Computed values

At the DD-RSH-CAM level, Mg substituting for In (Mg_In) in cubic ordered In0.25Al0.75P in No. 215 (atomically ordered alloy) (remark: this charge state isn't settled) shows a distance from the Mg atom to its nearest neighbour, P (charge 0) of 2.47 Å, a displacement of the Mg atom from the lattice site (charge 0) of 0.02 Å, a distance from the Mg atom to its nearest neighbour, P (charge -1) of 2.49 Å and a displacement of the Mg atom from the lattice site (charge -1) of 0.00 Å.